First-principles data

| compound | symmetry | method | remark | formation energy [eV/atom] |
|---|---|---|---|---|
| monoclinic TaNbV2Se10 | Cm | r2SCAN+rVV10 | doubtful: it includes the strain energy of another functional's geometry | -0.50 |